Computed values

When the N_O defect in zinc(II) oxide (charge +2, spin 1/2, about Cs symmetry, nucleus: Zn with 4 O at 1.92 to 2.00 Å, 2.68 Å from the atom with the most spin) is calculated with DD-PBE0 on HSE06 geometries (remark: this charge is never the stable one; the isotropic part lacks core polarization), the isotropic ⁶⁷Zn hyperfine coupling a is -5.31 MHz and the axial ⁶⁷Zn hyperfine coupling b (A∥ = a + 2b) is -0.45 MHz.

We ran scalar-relativistic r2SCAN on an isolated neutral He–Li atom pair (energetically lowest electronic state obtained) and found that its highest occupied orbital energy (0.25 Å apart) is -5.87 eV, its highest occupied orbital energy (0.3 Å apart) is -5.14 eV, its highest occupied orbital energy (0.35 Å apart) is -4.53 eV, its highest occupied orbital energy (0.4 Å apart) is -4.10 eV, its highest occupied orbital energy (0.45 Å apart) is -3.80 eV and its highest occupied orbital energy (0.5 Å apart) is -3.57 eV.

When bis(tert-butylimido)bis(dimethylamido)molybdenum adsorbed on amorphous SiO2 with 4.1 OH/nm² (in-plane cell area 1.45 nm²) is calculated with transition-state theory on r2SCAN+rVV10 (remark: not checked against measurements; one patch of a glass that a learned potential made; the slab has a lower form), the Arrhenius activation energy of molecular desorption (250 °C) is 1.27 eV, the log10 of the prefactor of molecular desorption in s⁻¹ (250 °C) is 21.2, the log10 of the rate constant of molecular desorption in s⁻¹ (150 °C) is 6.0, the log10 of the rate constant of molecular desorption in s⁻¹ (250 °C) is 8.9, the log10 of the rate constant of molecular desorption in s⁻¹ (350 °C) is 10.9 and the log10 of the rate constant of molecular desorption in s⁻¹ (450 °C) is 12.3.

We ran PBE0-D3(BJ)/SMD//B3LYP-D4 on the reaction of HF with Si(OH)(OSiH3)2(NHSiH3) in water to give SiH3(NH2) and SiF(OH)(OSiH3)2 (1 mol dm⁻³ in pure water, undissociated forms, no explicit solvent) (remark: checked against only a few measurements; the continuum hydrates HF too weakly) and found that its Gibbs energy of reaction at 25 °C is -62.2 kJ/mol.

When gaseous HfF2 (name: hafnium difluoride) is calculated with B2GP-PLYP-D3(BJ)//ωB97X-D3(BJ) (remark: not checked against measurements), the anion vertical detachment energy is 1.09 eV.

We ran ωB97M-V//PBE0-D3(BJ) on the gas-phase reaction RuF5 + H2 → RuHF4 + HF (remark: not checked against measurements) and found that its reaction enthalpy at 298 K is -95.6 kJ/mol, its Gibbs energy of reaction at 298 K and 1 bar is -103 kJ/mol, its Gibbs energy of reaction at 500 K and 1 bar is -107 kJ/mol and its Gibbs energy of reaction at 700 K and 1 bar is -111 kJ/mol.

We ran r2SCAN+rVV10 on magnesium-doped wurtzite ZnO (8.33% of cation sites) (no applied stress, one quasirandom Zn44Mg4O48 supercell, lowest-energy route found for polarity inversion of 48 f.u., path unconstrained) and found that its volume per cation site (at the transition state) is 23.91 Å³, its c/a ratio (at the transition state) is 1.605 and its calculated band gap (at the transition state) is 1.41 eV.

We ran r2SCAN ΔSCF on r2SCAN+rVV10 geometries on a Si atom (in H2ISi; bonded to 2 H and I, and to N of the surface) of the adsorbed product of the step N-H* + SiH2I2 → N-SiH2I* + HI on β-Si3N4(0001) with 6.0 NH2 and 6.0 NH per nm² (coverage 0.67 per nm²) (remark: its lab check passed, but had no case like this; the product may have lower forms) and found that its core-level Si 2p3/2 binding energy (from the vacuum level of the adsorbate-free surface, calibrated to one measured line) is 105.66 eV, its core-level Si 2p3/2 binding-energy shift (relative to the substrate's own line) is 0.99 eV, its initial-state part of the Si 2p3/2 shift (relative to the substrate's own line) is 0.77 eV and its final-state (screening) part of the Si 2p3/2 shift (relative to the substrate's own line) is 0.22 eV.

When gaseous NbBr5 (name: niobium pentabromide) is calculated with r2SCAN-D4//ωB97X-D3(BJ) (remark: not checked against measurements), the vertical ionization energy is 9.48 eV, the adiabatic ionization energy (the cation is rearranged) is 9.07 eV, the vertical electron affinity is 2.78 eV, the adiabatic electron affinity is 3.11 eV and the anion vertical detachment energy is 3.12 eV.

We ran PBEsol + Boltzmann transport with a constant relaxation time on A15 triniobium aluminide (at the r2SCAN equilibrium geometry) (remark: the same calculation in r2SCAN missed its lab check on Hall coefficients for a constant mean free path; the lattice has imaginary phonons at 295 K in one or more functionals) and found that its ordinary weak-field Hall coefficient at 295 K (negative if electron-like) is -1.59 ×10⁻¹⁰ m³/C.

When adsorbed CH3Cl on Si-terminated Mo3Si(110) is calculated with rev-vdW-DF2, the shortest bond from adsorbate Cl to surface Mo is 2.70 Å, the C-H bond length within the adsorbate is 1.09 Å and the C-Cl bond length within the adsorbate is 1.81 Å.

When the layered Ruddlesden-Popper perovskite Sr2ZrO4 ((001) layer, 0% equibiaxial strain, P42/ncm monodomain, Ruddlesden-Popper aristotype axes a ≤ b, constant-strain conditions at 0 K) is calculated with r2SCAN+rVV10 with PBEsol's Born charges and ε∞ (remark: not checked against measurements), the permittivity between fields of ±1 MV/cm (normal to the film) is 14.9, the polarization induced by 1 MV/cm (normal to the film) is 1.23 μC/cm² and the energy density stored at 1 MV/cm (normal to the film) is 0.62 J/cm³.

When gaseous 1-C4H8 (name: 1-butene) is calculated with r2SCAN-D4//ωB97X-D3(BJ) (remark: this method's mean absolute error is over its lab check's limit), the vertical ionization energy is 9.52 eV.

We ran scalar-relativistic CCSD(T) on an isolated neutral Nb–Ba atom pair (lowest electronic state found, head-on collision, vs. center-of-mass energy) (remark: not checked against measurements) and found that its distance of closest approach (at 1 eV) is 2.135 Å, its distance of closest approach (at 3 eV) is 1.998 Å, its distance of closest approach (at 10 eV) is 1.788 Å, its distance of closest approach (at 30 eV) is 1.547 Å, its distance of closest approach (at 100 eV) is 1.255 Å and its distance of closest approach (at 300 eV) is 0.979 Å.

When an extra Cu atom in phosphosilicate glass with one P to eight Si (charge -1, Fermi level at mid-gap, mean over cells' lowest sites) is calculated with r²SCAN (remark: not checked against measurements; the glass is a bond-switching model), the solution energy (against bulk Cu) is 2.75 eV and the solution energy (against a free Cu atom) is -1.14 eV.

When subsurface N interstitial in Rh(111) (least strongly bound atom of the N adlayer (10.6 nm⁻², 6 per cell), lowest-energy site at a depth of up to 2.15 Å, other adatoms remaining on the surface) is calculated with RPBE on rescaled rev-vdW-DF2 geometries (remark: the same calculation in rev-vdW-DF2 missed its lab check on pure metals; reference state: metastable, as a structure with two adatoms bonded lies lower), the energy relative to N on the surface is -0.04 eV.

We ran BEEF-vdW on rescaled rev-vdW-DF2 geometries on one fluorine atom incorporated on the molybdenum sublattice of tetragonal MoSi2 at 3.1 Å below the silicon-terminated (112) face (F moves off-site on relaxation) (remark: the same calculation in rev-vdW-DF2 missed its lab check on pure metals) and found that its substitution energy (F taken from gaseous HF minus ½ H2, Mo returned to solid Mo) is 3.76 eV and its segregation energy (from the like site 5.0 Å deep, negative if this site is favored) is -0.80 eV.

When an isolated neutral As–Zr atom pair (spin-polarized (unrestricted), lowest state found) is calculated with scalar-relativistic r2SCAN, the expectation value of S² (0.7 Å apart) is 0.75, the expectation value of S² (0.8 Å apart) is 0.75, the expectation value of S² (0.9 Å apart) is 0.75, the expectation value of S² (1 Å apart) is 0.75, the expectation value of S² (1.1 Å apart) is 3.76 and the expectation value of S² (1.2 Å apart) is 3.76.

When the reaction Mo(NMe2)4 → Mo(NMe2)3* + NMe2* (with one of the surface's O pulled off it and onto the Mo; Mo(NMe2)4 = tetrakis(dimethylamido)molybdenum) on amorphous MoO3 with 4.1 OH/nm² (model of the native oxide on Mo) (in-plane cell area 1.46 nm²) is calculated with r2SCAN+rVV10 (remark: this method missed its lab check on barriers; from a constrained structure, not a true saddle; its electronic state is in doubt; one patch of a glass that a learned potential made), the activation barrier (from the adsorbed state) is 2.03 eV and the transition-state energy (relative to the separated reactants) is -1.53 eV.

We ran PBE0-D3(BJ)//ωB97X-D3(BJ) on the electron-impact fragmentation of SiCl(NCO) gas into the cation Si(NCO)⁺ and the atomic anion Cl⁻ (remark: not checked against measurements) and found that its thermochemical threshold energy at 0 K is 7.92 eV.

When the electron-impact fragmentation of BFCl2 gas into the cation BFCl⁺ and the atomic anion Cl⁻ is calculated with r2SCAN-D4//ωB97X-D3(BJ) (remark: not checked against measurements), the thermochemical threshold energy at 0 K is 9.49 eV.

When an isolated Mo adatom on Cu(100) whose top layer contains Sb at a fraction of 1/4 is calculated with transition-state theory on r2SCAN+rVV10 (remark: not checked against measurements; the search for paths was incomplete; a lower site may have been missed; the adatom is metastable, as it's lower once it enters or rearranges the surface; the added element's arrangement is assumed; the prefactor is assumed, and may be tenfold off; only a scale, as the barrier is under 3 kT), the rate per path of exchange with a surface atom (25 °C) is 6.2e+12 s⁻¹, the rate per path of exchange with a surface atom (100 °C) is 7.8e+12 s⁻¹, the rate per path of exchange with a surface atom (250 °C) is 1.1e+13 s⁻¹ and the rate per path of exchange with a surface atom (400 °C) is 1.4e+13 s⁻¹.

When the gas-phase reaction SiCl3(CH2CH2CH3) + cyclo[OSiH2OSiH2] → SiCl2(CH2CH2CH3)(OSiH2OSiH2Cl) (second reactant: a molecular model of a siloxane ring of two Si; surface modeled: silica) is calculated with transition-state theory with Eckart tunneling on r2SCAN-D4//ωB97X-D3(BJ) (remark: not checked against measurements), the log10 of the rate constant in cm³ molecule⁻¹ s⁻¹ (100 °C, high-pressure limit) is -20.6, the log10 of the rate constant in cm³ molecule⁻¹ s⁻¹ (200 °C, high-pressure limit) is -19.5, the log10 of the rate constant in cm³ molecule⁻¹ s⁻¹ (300 °C, high-pressure limit) is -18.8 and the log10 of the rate constant in cm³ molecule⁻¹ s⁻¹ (400 °C, high-pressure limit) is -18.3.

When the S_Si defect in silicon (charge +1, spin 1/2, about C3v symmetry, nucleus: Si with 3 Si at 2.35 Å and 1 S at 2.42 Å, 3.97 Å from the atom with the most spin) is calculated with HSE06, the net spin on the atom (in its Voronoi cell) is 0.099 electrons, the net s spin on the atom (in its PAW sphere) is 0.003 electrons and the net p spin on the atom (in its PAW sphere) is 0.033 electrons.

We ran LAK on r2SCAN geometries on an O atom (bonded to 1 In, 1 Ga and 2 Zn; to 1 In, 1 Ga and 1 Zn without the defect; 3.62 Å from the defect) at an O vacancy (charge 0; the missing O was bonded to 1 In, 1 Ga and 1 Zn; nearest metals In at 1.8 Å, Zn at 1.9 Å, Ga at 2.3 Å, In at 2.9 Å and In at 3.5 Å) in InGaZnO4 in the amorphous phase (remark: such values missed their lab check; a learned potential made the glass) and found that its quadrupole coupling C_Q of ¹⁷O is -2.19 MHz.

We ran optB88-vdW//r2SCAN+rVV10 on tricarbonyl(cycloheptatriene)molybdenum adsorbed on a full inhibitor layer of bis(dimethylamino)dimethylsilane (bound by SiMe2(NMe2)2 → SiC4H12N* + C2H6N*; 1.3 per nm²) on bare W(110) (1.48 nm² cell) (remark: not checked against measurements; it binds more strongly between the inhibitors) and found that its molecular adsorption energy (negative if bound) is -0.73 eV.

When a (001)-oriented SrRuO3/P4mm-BaTiO3/SrRuO3 heterostructure with SrO-terminated electrodes under short-circuit boundary conditions (TiO2-terminated film of 25 cation planes, cubic perovskite SrRuO3 electrodes coherently strained to the film, sharp interfaces, monodomain) is calculated with LDA on r2SCAN+rVV10 geometries (remark: not checked against measurements; a band edge is near the Fermi level in r2SCAN+rVV10, so carriers may spill into the film), the out-of-plane electric field in the film (negative if it opposes the polarization) is -1.7 MV/cm.

We ran r2SCAN+rVV10 on gadolinium-doped wurtzite AlN (8.33% of cation sites) ((0001) film, biaxial strain ε = +2%, one Al44Gd4N48 quasirandom cell, no domain walls) (remark: this method missed its lab check) and found that its piezoelectric constant d33,f of a clamped film (along its normal) is 6.99 pm/V.

When the O_i defect in cubic yttria in Ia-3 (charge 0, atom: Y with 7 O at 2.21 to 2.36 Å, 2.2 Å from the defect) is calculated with HSE06 ΔSCF on r2SCAN geometries (remark: such values missed their lab check, which had only other elements), the core-level Y 3d binding-energy shift (relative to the same site in the perfect crystal) is -0.20 eV and the core-level Y 3d binding-energy shift (relative to the mean over Y's sites in the perfect crystal) is -0.23 eV.

We ran vdW-DF2 on SiHCl3 adsorbed on Ru(0001), with a quarter layer of O in hcp hollows (2×2) (coverage 0.99 per nm², reacted: split into SiCl2 (on O and Ru), H (on Ru) and Cl (on Ru), 1 Si-H and 1 Si-Cl bonds opened) and found that its shortest bond from adsorbate Si to surface O is 1.63 Å.

When the gas-phase dissociative ionization e⁻ + NbEtF4 → NbF4 + C2H5⁺ + 2 e⁻ is calculated with r2SCAN-D4//ωB97X-D3(BJ) (remark: not checked against measurements), the thermochemical threshold energy at 0 K is 10.48 eV.

We ran ωB97M-V//ωB97X-D3(BJ) on gaseous NiH(dmap) (name: (1-dimethylamino-2-propoxo)hydridonickel) and found that its ground-state spin multiplicity is 3.